Simulation summary

γ-silicon nitride (space group Fd-3m), Rh dopant on a Si site (4-fold site), 4.17% Rh substitution / TASK / net spin magnetic moment per cell: 1.023 μB / maximum local spin moment: 0.627 μB
MgCd3S3Se (space group Cm) / PET-OMAD-S (machine-learned potential) / average volume per atom: 25.0 Å³/atom
Ge3C (space group Imm2) / PET-OMat-S (machine-learned potential) / polycrystalline shear modulus in the Voigt-Reuss-Hill approximation: 24.06 GPa / Young's modulus (Voigt–Reuss–Hill average): 64.58 GPa / polycrystalline Poisson's ratio ν (Hill average): 0.342 / Vickers hardness predicted by an empirical model: 3.633 GPa / vL (polycrystal): 4.347 km/s / isotropic aggregate VS: 2.130 km/s
BaAl2S4 (space group I422), (100) surface, 15.3 Å film / r2SCAN / ionisation energy: 6.43 eV